Q: What does HSE06 give for a complex of magnesium substituting for gallium and tin substituting for gallium (Mg_Ga–Sn_Ga) in beta-gallium oxide (lowest formation energy configuration for each q) (remark: the supercell may bias an open shell's anisotropy; not checked against measurements)?
A: The lowest principal value of the elastic dipole (positive if it expands the crystal) (charge +1, Fermi level at the valence band top) is 8.6 eV, the middle principal value of the elastic dipole (positive if it expands the crystal) (charge +1, Fermi level at the valence band top) is 12.0 eV and the highest principal value of the elastic dipole (positive if it expands the crystal) (charge +1, Fermi level at the valence band top) is 13.9 eV.

Task: estimate the HSE06 result for a complex of beryllium substituting for silicon and vanadium substituting for silicon in 4H-silicon carbide (lowest formation energy configuration for each q) (remark: not checked against measurements).
Answer: lowest principal value of the elastic dipole (positive if it expands the crystal) (charge -1, Fermi level at the valence band top) -1.3 eV, middle principal value of the elastic dipole (positive if it expands the crystal) (charge -1, Fermi level at the valence band top) 1.3 eV and highest principal value of the elastic dipole (positive if it expands the crystal) (charge -1, Fermi level at the valence band top) 3.3 eV

Q: What does DD-r2SCAN give for a complex of lanthanum substituting for calcium and lanthanum substituting for calcium (La_Ca–La_Ca) in calcium fluoride (CaF₂) in #225 (lowest formation energy configuration for each q) (remark: the supercell may bias an open shell's anisotropy; not checked against measurements)?
A: The lowest principal value of the elastic dipole (positive if it expands the crystal) (charge +1, Fermi level at the valence band top) is 10.7 eV, the middle principal value of the elastic dipole (positive if it expands the crystal) (charge +1, Fermi level at the valence band top) is 12.9 eV and the highest principal value of the elastic dipole (positive if it expands the crystal) (charge +1, Fermi level at the valence band top) is 15.0 eV.

Task: estimate the r2SCAN result for a complex of substitutional indium and substitutional indium (In_Si–In_Si) in c-silicon (lowest formation energy configuration for each q).
Answer: lowest principal value of the elastic dipole (positive if it expands the crystal) (charge 0) 3.1 eV, middle principal value of the elastic dipole (positive if it expands the crystal) (charge 0) 19.0 eV and highest principal value of the elastic dipole (positive if it expands the crystal) (charge 0) 19.0 eV